transition-state theory on HSE06-D3(BJ)//r²SCAN+rVV10 predicts that the etch step (*Si)SiCl3 + Cl(g) → *Si• + SiCl4(g) (Cl• breaking the last Si-Si back bond; once the site has reacted with 2 Cl2) on (2×1)-reconstructed Si(100) carrying one Cl on every dimer atom (cell area 1.18 nm²) (remark: this method missed its lab check on barriers; includes the strain of a crowded layer; semilocal DFT tends to lower or remove radicals' barriers) has a log10 of the rate constant of crossing the barrier in s⁻¹ (from the adsorbed state, 25 °C) of 2.0, a log10 of the rate constant of crossing the barrier in s⁻¹ (from the adsorbed state, 250 °C) of 6.5 and a log10 of the rate constant of crossing the barrier in s⁻¹ (from the adsorbed state, 600 °C) of 8.9.
transition-state theory on HSE06-D3(BJ)//r²SCAN+rVV10 predicts that the reaction F* + H* → HF(g) (recombinative desorption) at the two atoms of one dimer (Si-F and Ge-H) on otherwise clean Si(001)-2×1 (2.36 nm² cell) (remark: r2SCAN+rVV10 missed its lab check on barriers; the products lie above the transition state) has a log10 of the rate constant of crossing the barrier in s⁻¹ (400 °C) of -4.3, a log10 of the rate constant of crossing the barrier in s⁻¹ (600 °C) of -0.3, a log10 of the rate constant of crossing the barrier in s⁻¹ (800 °C) of 2.2 and a log10 of the rate constant of crossing the barrier in s⁻¹ (1000 °C) of 4.0.
transition-state theory on ωB97M-V//r²SCAN+rVV10 with a CCSD(T) cluster correction gives the reaction O-H* + AlMe3 → O-AlMe2* + CH4 (first ligand exchange) on hydroxylated (101) surface of α-cristobalite SiO₂, 4.9 OH nm⁻², all single silanols (surface supercell of 1.63 nm²) (remark: r2SCAN+rVV10 missed its lab check on barriers) a log10 of the rate constant of crossing the barrier in s⁻¹ (from the adsorbed state, 400 °C) of 9.0.